Calculated properties

Formula	Symmetry	System	Method	Remark	Result
gaseous B(SMe)3	-	name: tris(methanethiolato)borane	binary-encounter-Bethe (BEB) theory on Hartree-Fock orbitals with an ωB97M-V threshold	not checked against measurements	electron-impact TICS at 70 eV 21.4 Å²; electron-impact TICS at 100 eV 20.3 Å²; electron-impact TICS at 200 eV 15.5 Å²; electron-impact TICS at 500 eV 8.83 Å²; electron-impact TICS at 1000 eV 5.28 Å²
amorphous phase of In-Ga-Zn-O with 5:1:6 cation stoichiometry	-	O atom (bonded to 1 In and 3 Zn; 3.38 Å from the defect) at an O vacancy (charge +2; the missing O was bonded to 1 In, 1 Ga and 2 Zn; nearest metals Zn at 2.0 Å, Ga at 2.1 Å, In at 2.3 Å, Zn at 2.8 Å and Zn at 3.0 Å)	HSE06 on r2SCAN geometries	such values missed their lab check; a learned potential made the glass	NQCC C_Q for ¹⁷O 2.81 MHz
Si2N2O glass	-	reaction Si-O + H2O → Si-OH + H-O of one molecule with one Si-O bond, attack on Si bonded to 1 O and 3 N, cleaving one typical 1.64 Å bond to O that bridges 2 Si at 114°	r2SCAN on r2SCAN+rVV10 geometries	the same calculation in r2SCAN+rVV10 missed its lab check on reaction energies; a learned potential made the glass; other bonds change too; the attacked bond doesn't fully break	reaction energy ΔE referenced to the isolated molecule and the bare glass, negative if favorable 1.49 eV
clean (100) surface of TiN	-	C atom (bonded to 3 H and Al) of intact adsorbed AlMe2Cl, 0.86 nm⁻² coverage	RPBE ΔSCF on r2SCAN+rVV10 geometries	not checked against measurements	shift in C 1s binding energy from that of C bonded to 3 H and Al in gas-phase dimethylaluminum chloride (DMAC), after adding the surface's pre-adsorption work function -2.83 eV
lutetium-doped wurtzite Al0.83Sc0.17N (2.08% of cation sites)	-	zero external stress, random alloy modelled by one Al39Sc8LuN48 SQS, no domain walls	DFT (PBEsol)	not checked against measurements	33 component of the piezoelectric stress tensor e 2.04 C/m²; 31 component of the piezoelectric stress tensor e -0.70 C/m²; 15 component of the piezoelectric stress tensor e -0.32 C/m²; thin-film piezoelectric stress constant e31,f (clamped) -1.70 C/m²
4H-SiC (space group P6₃mc) with 1.56% of the Si atoms replaced by Ga (7.6×10²⁰ cm⁻³)	-	periodic supercell, dopant charge state q = 0, h site next to 4 C, undoped r2SCAN cell parameters, site point group 3m, SOC not included	LAK on r2SCAN geometries	the same calculation in HSE06 missed its lab check; another form is close in energy, and other methods may prefer it	m_opt (pristine host, rigid-band model, equal hole density) 1.09 m_0; unscreened ħω_p (undoped host, rigid bands, same hole concentration) 0.978 eV
Ga_Mo defect at a depth of 0.1 Å in Mo/Si-terminated tetragonal MoSi2(110)	-	-	r2SCAN+rVV10 on rescaled rev-vdW-DF2 geometries	the same calculation in rev-vdW-DF2 missed its lab check on pure metals	substitution energy E_sub with GaH3 gas minus 3/2 H2 as the Ga reservoir and solid Mo as the Mo reservoir -0.24 eV; impurity segregation energy, E(this site) − E(same site type 4.6 Å deep) -3.20 eV
diamond cubic Si	-	defect pair of nitrogen at an interstitial site and carbon at an interstitial site, charge 0, spin 1/2, about Cs symmetry, nucleus: Si with 1 N at 1.74 Å, 1 C at 1.84 Å and 3 Si at 2.32 to 2.50 Å, 1.84 Å from the atom with the most spin, mean of 2 alike	HSE06 hybrid DFT	the isotropic part lacks core polarization	eigenvalue of A(²⁹Si) closest to zero 32.6 MHz; ²⁹Si hyperfine parameter A_2 (principal values ordered by magnitude) 34.6 MHz; ²⁹Si principal hyperfine coupling constant of largest magnitude 35.8 MHz
the reaction SiH2Cl2* → SiHCl2* + H* on Rh(211)	-	-	RPBE//rev-vdW-DF2	not checked against measurements	reaction energy with each species adsorbed separately -1.71 eV
reaction in water of the H2PO4⁻ anion with the silicon nitride model compound Si(OH)3-N(SiH3)2 to break the Si–N bond	-	3 extra explicit H2O, [etchant] = 1 M, associative pathway	PBE0-D3(BJ)/SMD//B3LYP-D4	this method missed its lab check; ωB97M-V's Si-N barriers are far below those from measured etch rates	maximum Gibbs energy rise from the reactants or any minimum to a later transition state at 25 °C 62.1 kJ mol⁻¹; log10 of the Eyring rate constant per bond (s⁻¹) at 25 °C and 1 M etchant 1.9
Ir(111) with a quarter monolayer of O adsorbed at fcc hollows in a (2×2) pattern	-	Cl atom (bonded to Si; one of 5 alike) of intact adsorbed Si2Cl6, 0.98 nm⁻² coverage	PBEsol ΔSCF on r2SCAN+rVV10 geometries	its lab check passed, but had no case like this; at best metastable, as a reacted form is lower; a charge-transfer final state, so the main line may lie higher	binding energy E_b of the chlorine 2p3/2 level with respect to the Fermi energy after calibration to one experimental line 199.75 eV
interstitial Mg atom in a-SiO2 with an OH:Si ratio of 1:6	-	net charge 0, mean of per-cell minimum-energy sites	DD-PBE0 on r2SCAN geometries	not checked against measurements; the glass is a bond-switching model	solution energy relative to an isolated Mg atom -2.04 eV
an O vacancy near the interface of orthorhombic Hf0.5Zr0.5O2(100) on amorphous SiO2	-	0.6 Å into the amorphous SiO2 from interface 1, total charge +1, reaction: H in the O vacancy → the vacancy + H on a nearby anion	r2SCAN meta-GGA	one path at one site in one model; not checked against measurements	forward reaction barrier 2.39 eV; reverse barrier 0.40 eV; reaction energy, ΔE 1.99 eV
C6H6 on Mo(321)	-	simulation cell of 1.67 nm² in the surface plane	rev-vdW-DF2	-	WF at 2.4 per nm² 3.54 eV; average net Bader charge on each adsorbate at 2.4 nm^-2 -1.07 e
an isolated pair of neutral Li and Co atoms	-	lowest electronic state found	scalar-relativistic r2SCAN	-	highest occupied one-electron energy level at an internuclear separation of 0.3 Å -5.71 eV; highest occupied one-electron energy level at an internuclear separation of 0.35 Å -5.13 eV; highest occupied one-electron energy level at an internuclear separation of 0.4 Å -4.61 eV; highest occupied one-electron energy level at an internuclear separation of 0.45 Å -4.19 eV; highest occupied one-electron energy level at an internuclear separation of 0.5 Å -3.88 eV; highest occupied one-electron energy level at an internuclear separation of 0.6 Å -3.49 eV
zinc-blende InP	F-43m, cubic	indium vacancy, charge -1, spin 1, about C2v symmetry, nucleus: P with 3 In at 2.56 Å, with the most spin, mean of 2 alike	PBEsol on HSE06 geometries	a lower, rearranged state exists; the ground state is unsure; the isotropic part lacks core polarization; in a test radical the isotropic part was over 25% off the all-electron value	isotropic hfcc a(³¹P) 119 MHz; ³¹P anisotropic hyperfine coupling constant b (A∥ = a + 2b) 87.3 MHz
the reaction MoI4* + SiI3* → MoI3* + SiI4* on Si-terminated Mo5Si3(110)	-	-	rev-vdW-DF2	close to its periodic image, so may depend on the cell's size; the saddle is only one stage's, and another may be higher; DFT didn't follow the whole path	Mo-I bond length in the transition state (breaking bond) 2.79 Å; I-Si bond length in the transition state (forming bond) 2.97 Å; ν_imag of the transition state (magnitude, slab frozen) 12 cm⁻¹; q_Bader(ads) at the TS -0.79 e; ZPVE correction to the forward barrier height -0.02 eV
polar orthorhombic (Pca21) HfO2 with Sc on 12.5% of the cation sites and compensating vacancies on 3.12% of the O sites	-	stress-free, one quasi-random Hf28Sc4O62 cell	HSE06 hybrid DFT	not checked against measurements	bulk modulus (Voigt–Reuss–Hill average) 209 GPa; Hill shear modulus, G_H 103 GPa
Mn impurity at the (11-22) symmetric tilt boundary with [1-100] tilt axis in hexagonal close-packed Ru	-	substituted for the most compressed Ru atom, one solute atom per 0.95 nm² of grain boundary	r2SCAN meta-GGA	this method missed its lab check	E_seg relative to a substitutional site in bulk Ru (negative if bound) -0.07 eV
NbI4 + I⁻ channel of DEA to gaseous NbI5	-	-	ωB97M-V//ωB97X-D3(BJ)	not checked against measurements; far from the other functionals	thermodynamic threshold (T = 0 K) -1.89 eV
Br* on a-HfO2, OH density 6.7 nm⁻²	-	adsorbate density 0.84 nm^-2	HSE06-D3//r2SCAN+rVV10	not checked against measurements; the gap nearly closes, so it's sensitive to the cell and method; one small patch, and a learned potential made the glass	adsorbate binding energy E_b (more negative = stronger binding) -1.00 eV; ΔE_ads relative to ½ Br2(g) 0.16 eV
SiHMe3 adsorbed on bare α-Al2O3(0001)	-	coverage 0.73 per nm², intact	rev-vdW-DF2//r2SCAN+rVV10	not checked against measurements; at best metastable, as a reacted form is lower in r2SCAN+rVV10	adsorbate binding energy E_b (more negative = stronger binding) -0.88 eV
β-Si3N4	-	defect pair of the silicon vacancy and phosphorus incorporated on the silicon sublattice, charge -3, Cs symmetry, local vibrational mode: the highest of 3 found about its light atoms, mainly a stretch of N-P	HSE06 at r2SCAN's lattice	further local modes may be missing	harmonic wavenumber ν̃ 1448 cm⁻¹
ZrSiO4 glass	-	reaction Si-O + H2O → Si-OH + H-O of one molecule with one Si-O bond, mean value for 3 representative bonds	r2SCAN+rVV10	barely checked against measurements; a learned potential made the glass; probably about 0.2 eV too low, to judge by coupled cluster on molecules; the search is unsure in glasses with a metal; at some sites the attacked bond doesn't fully break; includes the molecule's move from another atom, where it may react more easily; at some sites a higher saddle may lie on the way; at some sites the H passes by way of another atom	activation energy relative to the molecule's lowest-energy state next to the bond 2.16 eV